DFT results

r2SCAN meta-GGA run on orthorhombic Sn4Ti3Y2 (Pnma) finished: mean Bader atomic volume of yttrium = 16.9 Å3, mean Bader atomic volume of titanium = 13.5 Å3, mean Bader atomic volume of tin = 32.4 Å3
r2SCAN meta-GGA run on tetragonal CoPtV2 (P4/mmm) finished: heat of formation = -0.3 eV per atom
r2SCAN meta-GGA run on cubic AlBa2O6Sb (Fm-3m) finished: energy separation between the two highest valence bands = 0.00 eV
r2SCAN meta-GGA run on orthorhombic Ag2BiO3 (Pnn2) finished: heat of formation = -0.6 eV per atom
r2SCAN+U run on monoclinic Cl7Cs4U (C2/m) finished: electron effective mass = 2.10 m₀
r2SCAN+rVV10 shifted to the HSE06 gap run on triclinic C26H22Bi2Br6S4 (P-1) finished: calculated blueshift of the absorption onset from the bandgap = 0.02 eV, photon energy at which the direct absorption coefficient reaches 10 μm⁻¹ = 2.76 eV, direct absorption coefficient at 589 nm = 0.00 per μm, ideal PCE at 0.5 μm absorber thickness (direct transitions only) = 7.6 %
r2SCAN meta-GGA run on rhombohedral Ag7Sr3Zn2 (R-3m) finished: CIE 1976 lightness = 90, redness (a*) = -1, CIE b* = 3, CIE 1976 a,b chroma = 3
r2SCAN shifted to the HSE06 gap run on monoclinic Ga10O20Sr3Ti (C2/m) finished: refractive index n (λ → ∞) = 1.81, optical permittivity ε_opt = 3.29, RI at 589 nm = 1.85, long-wavelength birefringence = 0.058, 589 nm birefringence = 0.064, constringence = 37
r2SCAN meta-GGA run on tetragonal MnNbZr (I4mm) finished: magnetisation μ0M = 0.51 T, spin polarization ratio at the Fermi level = -17 %
r2SCAN meta-GGA run on hexagonal GaRhTi (P-62m) finished: Fermi-level density of states = 0.29 per eV per atom
r2SCAN+U run on CoSn(SO4)2 (P-1) finished: Co 3d PDOS per atom integrated over occupied states = 7.2, normalized first moment of the occupied Co 3d projected density of states about the VBM = -2.46 eV, Sn 5s PDOS per atom integrated over occupied states = 1.9, normalized first moment of the occupied Sn 5s projected density of states about the VBM = -3.49 eV, Sn 5p PDOS per atom integrated over occupied states = 0.8, normalized first moment of the occupied Sn 5p projected density of states about the VBM = -5.04 eV
r2SCAN+U run on orthorhombic BaCrLa2O5 (Immm) finished: conduction-band density-of-states effective mass = 0.92 m₀, effective density of states in the conduction band at 300 K = 2.2e+19 cm^-3, E(next same-spin CB) − E(lowest CB) = 0.97 eV, valence-band hole effective mass = 15 m₀, m*_DOS,h = 11 m₀, VB effective density of states at 300 K = 9.5e+20 cm^-3
r2SCAN meta-GGA run on hexagonal SiZnZr (P-6m2) finished: Fermi-level density of states = 0.13 per eV per atom
r2SCAN meta-GGA run on hexagonal AgSn3Y5 (P63/mcm) finished: Fermi-level density of states = 0.61 per eV per atom
r2SCAN meta-GGA run on cubic Ba2O6TaZn (Fm-3m) finished: reflectivity at 450 nm = 8 %, reflectivity at 550 nm = 4 %, reflectivity at 633 nm = 1 %, reflectivity at 650 nm = 2 %
r2SCAN meta-GGA run on trigonal holmium oxysulfide (Ho2O2S) (P-3m1) finished: C11 = 228 GPa, C12 = 98.8 GPa, C13 = 83.4 GPa, C33 = 223 GPa, C44 = 87.1 GPa, C14 = 5.5 GPa